Simulation summary

Ba3InAsP2 (Cmce), light: sun, lifetime: 1, gap: HSE06, bands: semilocal by a photovoltaic cell's simulation (drift-diffusion, with HSE06's gap and AMSET on r2SCAN's bands) → η_cell under solar irradiation 11.0 %, open-circuit voltage under solar illumination 0.54 V, Isc per watt of incident sunlight 294 mA/W, FF (solar illumination) 70 %